{"compound": "LaZrTe3", "space_group": "C2/m", "system": "(110) surface, 7.8 Å film", "method": "r²SCAN+SOC", "CBM depth below vacuum [eV]": 4.48}
{"compound": "CsAgBr2", "system": "(100)-cut slab, roughly 10 Å in thickness, outermost Ag sites occupied by Cu", "method": "vdW-DF3-opt1", "CBM depth below vacuum [eV]": 3.11}
{"compound": "SnF3", "space_group": "Fm-3m", "system": "(001) slab, 13.0 Å thin film", "method": "r²SCAN", "CBM depth below vacuum [eV]": 4.64}
{"compound": "Cs2ZnSnTe4", "space_group": "I-42m", "system": "(100) slab, 18.0 Å thin film", "method": "r²SCAN+SOC", "CBM depth below vacuum [eV]": 3.89}
{"compound": "hexagonal GOS", "system": "(10-11) slab, 5.9 Å thin film", "method": "HSE06", "CBM depth below vacuum [eV]": 1.53}
{"compound": "MgPbSnSe3", "space_group": "P3m1", "system": "(11-20) surface, 10.3 Å film", "method": "mTASK", "CBM depth below vacuum [eV]": 2.75}
{"compound": "Rb2CdSbH", "space_group": "P21/m", "system": "(010) surface, 4.7 Å film", "method": "r²SCAN", "CBM depth below vacuum [eV]": 1.19}
{"compound": "CsK2OsO4", "space_group": "I-4m2", "system": "(100) surface, 9.6 Å film", "method": "HSE06", "CBM depth below vacuum [eV]": 3.37}
{"compound": "Rb2Cd2SSe2", "space_group": "C2/m", "system": "(110) surface, 4.1 Å film", "method": "r²SCAN", "CBM depth below vacuum [eV]": 1.95}
{"compound": "Ge2O3", "system": "sheet", "method": "HSE06", "CBM depth below vacuum [eV]": 1.61}
{"compound": "HgSnSe", "space_group": "P3m1", "system": "(11-20) surface, 10.3 Å film", "method": "rSCAN", "CBM depth below vacuum [eV]": 3.73}
{"compound": "ScOI (scandium oxyiodide)", "system": "ultrathin sheet", "method": "rev-vdW-DF2", "CBM depth below vacuum [eV]": 3.97}
{"compound": "Ag2CdP2S6", "system": "neutral P_Ag in a sheet, 33-atom supercell", "method": "LDA", "remark": "doubtful", "CBM depth below vacuum [eV]": 4.41}
{"compound": "K5LiSb2", "space_group": "R-3m", "system": "(10-10) slab, 5.1 Å thin film", "method": "PBEsol", "CBM depth below vacuum [eV]": 1.76}
{"compound": "SrCoAsO6", "space_group": "P312", "system": "(11-20) slab, 4.9 Å thin film", "method": "r²SCAN", "CBM depth below vacuum [eV]": 6.17}
{"compound": "CdZnSSe", "space_group": "Pmn21", "system": "(110) slab, 14.0 Å thin film", "method": "r²SCAN", "CBM depth below vacuum [eV]": 4.11}
{"compound": "BiF3", "space_group": "P-3c1", "system": "(0001) surface, 7.2 Å film", "method": "r²SCAN+SOC", "CBM depth below vacuum [eV]": 4.09}
{"compound": "AlSnO3", "space_group": "P-31m", "system": "(10-11) slab, 10.8 Å thin film", "method": "LDA", "CBM depth below vacuum [eV]": 5.81}
{"compound": "PtS2 (platinum(IV) sulfide)", "system": "neutral V_S in a sheet, 36-atom supercell", "method": "PBEsol", "remark": "doubtful", "CBM depth below vacuum [eV]": 4.94}
{"compound": "FrZnAs", "space_group": "P-6m2", "system": "(11-20) surface, 4.2 Å film", "method": "PBEsol", "CBM depth below vacuum [eV]": 1.86}
{"compound": "CaAl2Se4", "system": "(100)-cut slab, approximately 7 Å thick, indexed in the unit cell of the ordered structure", "method": "PBEsol", "CBM depth below vacuum [eV]": 3.26}
{"compound": "InSbTe2", "space_group": "R-3m", "system": "(10-10) slab, 6.4 Å thin film", "method": "PBEsol", "CBM depth below vacuum [eV]": 4.56}
{"compound": "CaTlTeI", "space_group": "R3m", "system": "sheet, 1 layer", "method": "rVV10", "remark": "doubtful", "CBM depth below vacuum [eV]": 3.82}
{"compound": "GeTe2 (germanium ditelluride)", "space_group": "I-42d", "system": "(110) slab, 12.4 Å thin film", "method": "BEEF-vdW", "CBM depth below vacuum [eV]": 4.97}
{"compound": "Rb2LiCoCl6", "space_group": "P-3m1", "system": "(11-20) slab, 10.3 Å thin film", "method": "HSE06", "CBM depth below vacuum [eV]": 4.36}
{"compound": "post-perovskite calcium tin oxide", "system": "(110) slab, 12.0 Å thin film", "method": "PBEsol", "CBM depth below vacuum [eV]": 4.02}
{"compound": "BeHg3S4", "space_group": "I-42m", "system": "(100) slab, 8.4 Å thin film", "method": "r²SCAN", "CBM depth below vacuum [eV]": 5.30}
{"compound": "UBi2O6", "space_group": "P-3m1", "system": "(11-20) slab, 3.9 Å thin film", "method": "PBEsol", "CBM depth below vacuum [eV]": 4.02}
{"compound": "CsTlO2", "space_group": "R-3m", "system": "(11-20) surface, 3.5 Å film", "method": "revTPSS", "CBM depth below vacuum [eV]": 2.09}
{"compound": "PbCdSn2Te4", "space_group": "C2/m", "system": "(010) slab, 11.1 Å thin film", "method": "r²SCAN+rVV10", "CBM depth below vacuum [eV]": 4.13}
{"compound": "GeSi5", "space_group": "P21/m", "system": "(001) surface, 9.5 Å film, hydrogen-capped", "method": "HSE06", "CBM depth below vacuum [eV]": 3.45}
{"compound": "Sn2NiF6", "system": "Pt_Ni in a sheet, sublattice concentration 1/4", "method": "r²SCAN", "remark": "doubtful", "CBM depth below vacuum [eV]": 4.60}